Calculated properties

## Pb(OH)2 (Fdd2)
r2SCAN+rVV10 results
E_form: -1.11 eV atom⁻¹
measured: Pb(OH)2 (orthorhombic): formation enthalpy -514.6 kJ/mol, or -1.067 eV/atom (298 K)